First-principles data

- Ta3Ni2(110) surface [I4/mmm, No. 139], 4.5 Å film: HSEsol (remark: doubtful: it includes the strain energy of another functional's geometry) surface energy 2.70 J/m2
- Pt6NiZn2(001) surface [Fmmm, No. 69], 11.7 Å film: PBEsol surface energy 2.06 J/m2